{"formula": "H₂O* + I* → HI* + OH* on Mo/Si-terminated tetragonal MoSi₂(110)", "xc": "rev-vdW-DF2", "remark": "this method missed its lab check", "ETS − EIS, with the reactants adsorbed separately as the initial state [eV]": 0.87}
{"formula": "reaction SiN(CH3)2* + H* → HN(CH3)2* + Si* on Sc/Si-terminated ScSi(010) (axes c < a < b)", "xc": "r²SCAN+rVV10//rev-vdW-DF2", "remark": "the same calculation in rev-vdW-DF2 missed its lab check; a lower path, on which other bonds change too, may exist", "ETS − EIS, with the reactants adsorbed separately as the initial state [eV]": 1.96}
{"formula": "the reaction BH3* + F* → BH2* + HF* on Ru(0001) precovered with 11.8 F per nm²", "case": "1.02 nm² cell", "xc": "RPBE//rev-vdW-DF2", "remark": "only an estimate, as no saddle converged", "ETS − EIS, with the reactants adsorbed separately as the initial state [eV]": 1.85}
{"formula": "surface step Ti(CH₃)Cl₃* + H* → Ti(CH₃)Cl₂* + HCl* on the N/Ti-terminated (100) face of TiN", "xc": "rev-vdW-DF2", "remark": "this method missed its lab check; freeing the products takes more than this barrier; the path's real top is probably higher; only an estimate, as no saddle converged; a reactant or product has no intact minimum", "ETS − EIS, with the reactants adsorbed separately as the initial state [eV]": 2.09}
{"formula": "Al(N(CH₃)₂)2(ads) + CuI(ads) → Al(N(CH₃)₂)2I(ads) + Cu(ads) on θ-CuAl₂(101) with mixed Al/Cu termination", "xc": "r²SCAN+rVV10//rev-vdW-DF2", "remark": "the same calculation in rev-vdW-DF2 missed its lab check; the surface itself rearranges", "ETS − EIS, with the reactants adsorbed separately as the initial state [eV]": 0.36}
{"formula": "reaction Cu(hfac)2* + H* → Cu(hfac)* + Hhfac* on Al/Cu-terminated η2-CuAl(001) (axes b < c < a)", "case": "Hhfac: hexafluoroacetylacetone (enol), hfac: hexafluoroacetylacetonate", "xc": "optB88-vdW//rev-vdW-DF2", "remark": "the same calculation in rev-vdW-DF2 missed its lab check", "ETS − EIS, with the reactants adsorbed separately as the initial state [eV]": 1.75}
{"formula": "reaction Co(acac)3* + H* → Co(acac)2* + Hacac* on Co/Si-terminated CoSi(100) precovered with 10.2 H per nm²", "case": "1.56 nm² cell, Hacac: acetylacetone (enol), acac: acetylacetonate", "xc": "RPBE//rev-vdW-DF2", "remark": "the barrier may be too low, as DFT didn't follow the whole path; DFT didn't follow the whole path", "ETS − EIS, with the reactants adsorbed separately as the initial state [eV]": 2.83}
{"formula": "reaction Ir(acac)(CO)2* + O* → Ir(acac)(CO)* + CO2* on Ir(100)", "case": "acac: acetylacetonate", "xc": "r²SCAN+rVV10//rev-vdW-DF2", "remark": "the same calculation in rev-vdW-DF2 missed its lab check; only an estimate, as no saddle converged", "ETS − EIS, with the reactants adsorbed separately as the initial state [eV]": 1.15}
{"formula": "reaction CH₃NC(CH₃)NCH* + O* → CH₃NC(CH₃)NC* + OH* on the Co(0001) surface", "xc": "r²SCAN+rVV10//rev-vdW-DF2", "remark": "the same calculation in rev-vdW-DF2 missed its lab check", "ETS − EIS, with the reactants adsorbed separately as the initial state [eV]": 1.23}
{"formula": "reaction CHCHCCHCCH* + O* → CHCCHCCHC* + OH* on the Rh(100) surface", "xc": "optB88-vdW//rev-vdW-DF2", "remark": "the same calculation in rev-vdW-DF2 missed its lab check", "ETS − EIS, with the reactants adsorbed separately as the initial state [eV]": 1.21}
{"formula": "the reaction Ni(acac)2* + H* → Ni(acac)* + Hacac* on Al-terminated NiAl(100)", "case": "Hacac: acetylacetone (enol), acac: acetylacetonate", "xc": "RPBE//rev-vdW-DF2", "remark": "the path may rise further; an H atom lies under the surface at this top, so a lower path may exist; the barrier may be far too high, as the path may not begin at the reactant's lowest pose; only an estimate, as no saddle converged", "ETS − EIS, with the reactants adsorbed separately as the initial state [eV]": 2.56}
{"formula": "surface reaction CH₃O(ads) + NH₃(ads) → CH₃OH(ads) + NH₂(ads) on Hf/N-terminated HfN(100)", "xc": "optB88-vdW//rev-vdW-DF2", "remark": "the same calculation in rev-vdW-DF2 missed its lab check; a lower minimum lies just before the saddle", "ETS − EIS, with the reactants adsorbed separately as the initial state [eV]": 1.02}